compound & functional & remark & result \\
\hline
P6$_3$/mmc Pt$_2$B (0001)/Cmcm SnSe (010) interface & r²SCAN+rVV10 with HSE06 band edges & this method failed a lab check: a barrier's change between two metals on one substrate & electron Schottky barrier 0.09 eV; hole Schottky barrier 0.40 eV \\
F$\bar{4}$3m InP (110) grown on Pa$\bar{3}$ MgTe$_2$ (110) & r²SCAN+rVV10 with HSE06 band edges & - & valence band offset of InP with respect to MgTe$_2$ -0.11 eV; conduction band offset of InP with respect to MgTe$_2$ -0.47 eV \\